An O atom (bonded to 2 In and 1 Zn at 1.93 to 2.11 Å) in a-InGaZnO4 (cooling rate 270 K/ps) (sample 2, generated by quenching, no defect introduced) was studied in DFT-r2SCAN (remark: such values missed their lab check; a learned potential made the glass), where its C_Q (e²qQ/h) of ¹⁷O equals 5.47 MHz and its EFG asymmetry parameter η equals 0.31.

Si migration by the interstitial mechanism in alpha-Al2O3 (R-3c) (path: the lowest for long-range travel within one plane, charge 0) was studied in DFT-r2SCAN (remark: not checked against measurements), where its lowest principal value of the migration dipole tensor, P_saddle − ⟨P_ground⟩ with the ground state averaged over its orientations (positive when it dilates the lattice) equals -34.4 eV, its middle eigenvalue of ΔP = P_saddle − ⟨P_ground state⟩, with ⟨ ⟩ the average over orientations (positive for lattice expansion) equals 0.8 eV and its highest principal value of the activation elastic dipole tensor (saddle point minus orientation-averaged ground state, positive for expansion) equals 15.4 eV.

Within r²SCAN with HSE06 band edges, C at the O position in anatase (titanium dioxide) (remark: a charge may not be stable; a further charge may be stable) is found to have a highest stable defect charge state of 6 e.

A Cl atom (in Cl3Si; bonded to Si; one of 2 alike) of reacted SiCl4 (split into Cl3Si (on N and Si) and Cl (on Si)) on beta-Si3N4 (0001) (clean surface) (areal coverage of 0.67 per square nanometer) was studied in HSE06 ΔSCF on r²SCAN+rVV10 geometries (remark: not checked against measurements; the surface is metastable, as it has a lower form; other products may be lower), where its Cl 2p3/2 XPS chemical shift referenced to the Cl atom bonded to Si in the free SiCl4 molecule equals -1.10 eV.

Within RPBE//r²SCAN+rVV10, the ligand transfer Cl* + Zn(C2H5)2 → C2H5* + ZnCl(C2H5), which hands C2H5 to a top Co atom (originally bonded to 5 Cl) on CoCl2 (10-14) surface (lateral cell area of 1.49 nm²) (remark: r2SCAN+rVV10 missed its lab check on barriers; a lower path may exist; a spin crossing wasn't calculated) is found to have an energy barrier from the adsorbed state of 0.62 eV and a TS energy relative to separated reactants of 0.98 eV.

Sc segregated at the Σ5 (310)[001] symmetric tilt grain boundary in fcc Cu (on a Cu site at a distance of 2.1 Å from the grain boundary plane, 1 solute atom per 0.81 nm² of boundary) was studied in DFT-r2SCAN (remark: this method missed its lab check), where its segregation energy from substitutional solution in bulk copper (negative when the solute is bound) equals -0.31 eV.

The complex formed by an O interstitial and an O interstitial in monoclinic hafnia (P21/c) (net charge -2 e) was studied in DFT-r2SCAN, where its O Bader charge averaged over 2 atoms located 3.0 Å from the center of the defect equals -1.33 e, its Bader atomic charge at a single O site (distance to defect centre: 3.1 Å) equals -1.28 e, its Bader atomic charge at a single O site (distance to defect centre: 3.3 Å) equals -1.36 e and its Bader atomic charge at a single O site (distance to defect centre: 3.5 Å) equals -1.36 e.

an unsupported (100) nanosheet comprising 7 cationic layers of orthorhombic Pca21-Hf0.5Zr0.5O2 (polar c axis, layer-by-layer Hf/Zr ordering, no adsorbates) was studied in r²SCAN+rVV10 (remark: not checked against measurements), where its avg. cation Bader charge, cation layer no. 7 from positive polar face equals 2.59 e.

Within a collision-limit estimate on ωB97M-V//PBE0-D3(BJ), the gas-phase reaction SnH3(OtBu) → SnH3 + OtBu (remark: not checked against measurements) is found to have a maximum possible log10 k∞ at 200 °C, k∞ in s⁻¹ of -17.4, a maximum possible log10 k∞ at 300 °C, k∞ in s⁻¹ of -11.2 and a maximum possible log10 k∞ at 400 °C, k∞ in s⁻¹ of -6.8.

O hopping between interstitial positions in tetragonal dititanium nitride (Ti2N) (P42/mnm) (direction of minimum diffusivity, lying in the (001) plane) was studied in PBEsol + harmonic transition-state theory on rescaled r²SCAN geometries and vibrations (remark: not checked against measurements; one saddle of the network is mostly a move of host atoms, with an assumed prefactor), where its log10 of the diffusion coefficient in m²/s at 100 °C equals -47.4, its log10 of the diffusion coefficient in m²/s at 400 °C equals -29.1, its log10 of the diffusion coefficient in m²/s at 800 °C equals -20.6, its activation energy for diffusion from the Arrhenius slope at 400 °C equals 3.04 eV and its base-10 logarithm of the Arrhenius prefactor for diffusion in m²/s at 400 °C equals -6.3.

Within r²SCAN+rVV10//rev-vdW-DF2, the reaction Mo((CH3)3CN)2(N(CH3)2)2* → Mo(CH3C(CH2)(CH3)N)((CH3)3CN)(N(CH3)2)2* + H* on Mo(111) (remark: this method puts whole depositions too far uphill) is found to have a ΔE_rxn (species adsorbed separately) of -0.33 eV.

A vacancy of Zn in wurtzite ZnO (P63mc) (charge -1, spin 1/2, about Cs symmetry, nucleus: Zn with 4 O at 1.96 to 1.98 Å, 3.56 Å from the atom with the most spin) was studied in DD-PBE0 on HSE06 geometries (remark: the isotropic part lacks core polarization), where its a_iso(⁶⁷Zn) equals -1.90 MHz and its b(⁶⁷Zn) (hyperfine convention A∥ = a + 2b) equals -0.11 MHz.

A Cl atom (in CH3Cl2HfO; bonded to Hf; Cl-Hf 2.34 Å) of the adsorbed product of the step O-HfCl3* + MeOH → O-HfCl2(OMe)* + HCl (earlier: HfCl4 binds at O-H and loses Cl as HCl) on α-cristobalite SiO2(101) with 4.9 single silanols per nm² (coverage 0.61 per nm²) was studied in r²SCAN ΔSCF on r²SCAN+rVV10 geometries (remark: not checked against measurements; the product may have lower forms), where its Cl 2p3/2 XPS chemical shift referenced to the Cl atom bonded to Hf in the free HfCl4 molecule equals -1.71 eV, its initial-state contribution to the Cl 2p3/2 core-level shift relative to Cl bonded to Hf in gas-phase HfCl4 equals -1.17 eV and its final-state term of ΔBE(Cl 2p3/2) vs. gas-phase HfCl4 (reference Cl bonded to Hf) equals -0.54 eV.

Within DFT-HSE06, a single oxygen vacancy flanked by 2 N that substitute for 2 O, near the interface of amorphous Al2O3 on amorphous InGaZnO4 (within non-crystalline InGaZnO4, 0.2 Å from interface no. 1) (remark: one site in one model) is found to have a net magnetic moment (spin only) in charge state -2 of 0.00 μB.

Within r²SCAN+rVV10, the band of the scissor of PH2 bonded to Si (one mode per cell) at the reacting site after the step PH3(g) → PH2* + H* (at an adatom and the nearest rest atom (bare Si and bare Si)) on clean Si(111)-2×2 with adatoms (lateral cell size 1.5 nm²) (remark: not checked against measurements; this method's intensities are noisy on Si and Ge, and weak ones by twofold or more; the product may have lower forms) is found to have an integrated IR absorption intensity per cell, polarised along the surface normal of 1.7 km/mol.

V_O near the interface of Al2O3 with cation-terminated In0.5Ga0.5As(001) (0.8 Å into the amorphous Al2O3 from interface 2, the lower cation-terminated (001) face of In0.5Ga0.5As against Al2O3, at a site bonded to 1 Al + 1 Ga + 1 In) was studied in DFT-HSE06 (remark: one site in one model; one charge is only metastable; includes a wider rearrangement of the stack; this method missed its lab check; includes rebonding), where its vertical charge transition level above the In0.5Ga0.5As VBM (charge +1 → 0) equals 0.50 eV, its energy gained by relaxing the defect in charge state 0 from the geometry of charge state +1 equals 0.75 eV and its configuration-coordinate difference ΔQ between the +1 and 0 charge states equals 4.7 amu^½ Å.

A C atom (bonded to 3 H and N; C-N 1.45 Å; one of 4 alike) of intact adsorbed HfCp(NMe2)3 on Ir(111), with a quarter layer of O in fcc hollows (2×2) (coverage 0.98 per nm²) was studied in r²SCAN on r²SCAN+rVV10 geometries, where its atoms-in-molecules (AIM) charge on C in the ground state equals 0.40 e and its range of initial-state C 1s core-level shifts among like atoms (max − min) equals 0.29 eV.

the metathesis reaction ZrF4 + Zn(C2H5)2 → Zr(C2H5)F3 + Zn(C2H5)F in the gas phase was studied in ωB97X-D3(BJ), where its ΔS_rxn at 298 K and 1 bar equals 21.8 J/(mol K) and its ZPE correction to ΔH_rxn equals -2.1 kJ/mol.

A surface Pt atom (bonded to 12 Pt; 3.5 Å below the surface's top heavy atom; one of 16 alike) of Pt(111) surface with a 1/4 ML (2×2) oxygen overlayer in fcc hollow sites was studied in PBEsol ΔSCF on r²SCAN+rVV10 geometries, where its Pt 4f7/2 XPS peak position on a Fermi-referenced binding-energy scale calibrated with one measured line equals 71.00 eV and its XPS chemical shift of Pt 4f7/2 from the substrate component equals -0.06 eV.

Within HSE06-D3(BJ)//r²SCAN+rVV10, PCl3 adsorbed on bare Ge(100) in the p(2×2) buckled-dimer reconstruction (lateral cell area: 1.28 nm²) (remark: not checked against measurements) is found to have an adsorption energy for molecular (undissociated) adsorption, negative if favorable of -1.09 eV.

Within RPBE, Mg-doped Σ7 (21-30)[0001] symmetric tilt grain boundary of hcp Ru (1 solute atom per 0.61 nm²) (remark: only its sign in r2SCAN was checked against measurements; the host has moments that may be an artifact) is found to have a Rice-Wang embrittlement energy per solute atom, signed negative for embrittlers and positive for cohesion enhancers, solute not redistributed after cleavage of -0.24 eV.

the oxygen–silicon neutral-atom pair in isolation (ΔE = E_pair − ΣE_atom, lowest electronic state identified) was studied in scalar-relativistic CCSD(T) (remark: not checked against measurements), where its interaction potential at an internuclear distance of 0.1 Å equals 8486.9 eV, its interaction potential at an internuclear distance of 0.125 Å equals 5961.4 eV, its interaction potential at an internuclear distance of 0.15 Å equals 4410.3 eV, its interaction potential at an internuclear distance of 0.2 Å equals 2666.6 eV, its interaction potential at an internuclear distance of 0.25 Å equals 1722.8 eV and its interaction potential at an internuclear distance of 0.3 Å equals 1149.1 eV.

Within transition-state theory on r²SCAN+rVV10 (no better than guessing on published processes), the initial uptake of trimethylgallium after the inhibitor aniline (100 Pa; a full layer wherever it stays) on bare Mo(110) surface relative to amorphous Al2O3 with 7.2 OH nm⁻² (P_prec = 10 Pa) (remark: this method missed its lab check on sticking probabilities; first steps on ideal surfaces, not a film's selectivity; one patch of a glass that a learned potential made; the slab has a lower form; this approach missed its lab check on selectivity) is found to have a log10 uptake rate on Mo(110) minus log10 uptake rate on Al2O3 at 150 °C of -14.6.

the iron–copper neutral-atom pair in isolation (spin treatment: unrestricted, state: lowest found) was studied in scalar-relativistic r²SCAN, where its net number of unpaired electrons at 0.25 Å equals 1, its net number of unpaired electrons at 0.3 Å equals 1, its net number of unpaired electrons at 0.35 Å equals 1, its net number of unpaired electrons at 0.4 Å equals 3, its net number of unpaired electrons at 0.45 Å equals 1 and its net number of unpaired electrons at 0.6 Å equals 3.

Within ωB97M-V//ωB97X-D3(BJ), loss of Cl⁺ from gas-phase GaCl2(OSiH3)⁺ leaving neutral GaCl(OSiH3) (remark: not checked against measurements) is found to have a dissociation energy D_0 of 6.81 eV.

Fe on In's site in bixbyite In2O3 (Ia-3) (charge +1, spin 2, on the In site with 6 O at a mean 2.19 Å, about C2 symmetry, nucleus: Fe with 6 O at 1.87 to 2.15 Å, part of the defect and with the most spin) was studied in DFT-HSE06, where its Voronoi spin population of the atom equals 3.772 electrons, its PAW-sphere s spin population of the atom equals 0.023 electrons, its integrated p spin density inside the atomic PAW sphere equals 0.029 electrons and its integrated d spin density inside the atomic PAW sphere equals 3.680 electrons.

Within B2GP-PLYP-D3(BJ)//ωB97X-D3(BJ), the gas-phase electron-impact dissociative ionization e + CF3CH2CF3 → CF3CH2CF2⁺ + F + 2e (parent molecule: 1,1,1,3,3,3-hexafluoropropane) (remark: this method's mean absolute error is over its lab check's limit) is found to have a thermochemical onset at 0 K of 13.54 eV.

A surface Al atom (bonded to 6 Ru and 2 Al, and to F of the adsorbate; 0.1 Å above the adsorbate-free surface's top heavy atom) beside reacted SF6 (split into F3S (on Ru), 2 × F (on Al and Ru) and F (on Al)) on RuAl(110) (clean surface) (areal coverage of 1.00 per square nanometer) was studied in PBEsol ΔSCF on r²SCAN+rVV10 geometries (remark: its lab check passed, but had no case like this; other products may be lower), where its XPS chemical shift of Al 2p3/2 from the substrate component equals 0.63 eV.

Within DFT (LDA), zinc blende Al0.67Sc0.33N with Zn on 12.5% of the cation sites and compensating vacancies on 4.17% of the N sites (stress-free, one quasi-random Al26Sc16Zn6N46 cell) (remark: the same calculation in HSE06 missed its lab check) is found to have a calculated bandgap (counting any defect levels) of 0.65 eV.

Within ωB97M-V//ωB97X-D3(BJ), gas-phase bond cleavage in SeO2⁻ yielding SeO + O⁻ (remark: not checked against measurements) is found to have a dissociation energy D_0 of 4.44 eV.

Within transition-state theory on r²SCAN+rVV10, the reaction [C5H7O2]* + AlMe2(OiPr) → Me* + [C5H7O2]AlMe(OiPr)* (AlMe2(OiPr) = isopropoxodimethylaluminium) at a full inhibitor layer of acetylacetone (enol) (bound by Hacac → C5H7O2* + ½ H2; 2.7 per nm²) on clean (110) surface of tungsten (at a gas pressure of 10 Pa, in a 1.48 nm² simulation cell) (remark: not checked against measurements; from a constrained structure, not a true saddle; with estimated vibrations) is found to have an Arrhenius activation energy at 250 °C, relative to the adsorbed state of 0.77 eV, a log10(A / s⁻¹) for the reaction from the adsorbed state at 250 °C of 10.7, a common logarithm of the forward reaction rate coefficient (per second, from the adsorbed state) at 250 °C of 3.3, a base-10 logarithm of the reverse rate coefficient in s⁻¹ at 250 °C of 3.5 and a log10 of the site-normalised forward rate (s⁻¹) at 250 °C, reverse step neglected of -5.3.

atomic Cl adsorbed on GaAs(100)-(2×2), ending in As-S pairs (surface concentration 0.78E14 cm-2) was studied in r²SCAN+rVV10 (remark: not checked against measurements), where its E_ads (negative for stable adsorption) equals -2.23 eV and its energy of adsorption from half an isolated Cl2 molecule equals -0.92 eV.